glassy Zr–La–O (25.5 at.% Zr, 9.4 at.% La and 65.1 at.% O) by r2SCAN with HSE06's shift (remark: a learned potential made the glass) => theoretical Tauc band gap 5.12 eV, n at 633 nm 2.143
glassy GeSbTeSe (atomic ratio Ge:Sb:Te:Se = 13:15:48:24) by r2SCAN with HSE06's shift (remark: a learned potential made the glass; this method failed a lab check: Tauc gap, between like materials) => theoretical Tauc band gap 0.839 eV
glassy Sn–In–Ge–O (14.8 at.% Sn, 11.3 at.% In, 9.2 at.% Ge and 64.8 at.% O) by r2SCAN with HSE06's shift (remark: a learned potential made the glass) => theoretical Tauc band gap 2.43 eV, n at 633 nm 2.027
glassy Al–Y–Zr–Si–O (23.1 at.% Al, 7.7 at.% Y, 5.8 at.% Zr, 1.9 at.% Si and 61.5 at.% O) by r2SCAN with HSE06's shift (remark: a learned potential made the glass) => theoretical Tauc band gap 5.72 eV, n at 633 nm 1.818